Simulation summary

r2SCAN+rVV10 run on Al11RhLa [P-1, #2], neutral aluminum monovacancy (next to 12 Al, 1 La and 1 Rh), supercell size: 26 atoms, reference: pure elements (remark: doubtful: it includes the strain energy of another functional's geometry) finished: energy of formation = 0.95 eV
PET-OMAD-S (machine-learned potential) run on ZnHg6Se3Te4 [Cm, #8], neutral selenium-on-tellurium antisite defect (site 2 of 4), supercell size: 42 atoms, reference: pure elements finished: energy of formation = -0.19 eV
LDA run on Sn7Rh3 [Im-3m, #229], neutral rhodium-on-tin antisite defect (7-fold site), 40-atom supercell, Rh-rich conditions (remark: doubtful: it includes the strain energy of another functional's geometry) finished: energy of formation = -0.16 eV
PET-OMat-S (machine-learned potential) run on Ti2Mn2Rh2GaAl [P-4m2], neutral Ti vacancy (site 1 of 2), 32-atom cell, from the pure elements finished: energy of formation = 2.24 eV